Calculated properties

At the r2SCAN meta-GGA level, CsTlI2 (R3m) shows a V/N of 51 Å³ per atom. At the B1WC level, Mg3BN3 (#123) (external pressure of 5 GPa) shows a computed band-gap energy of 1.3 eV. At the PET-OMAD-S (machine-learned potential) level, Ti6ZnTe2 (#189) shows a lowest ω_opt(Γ) (< 0 if imaginary) of 104.4 1/cm. According to r2SCAN+D3(BJ), Sb4S5 (#4) (external pressure of 2 GPa) has a longest Sb–neighbour distance in the first coordination sphere of 2.507 Å and a relative volume change of -10.99 %.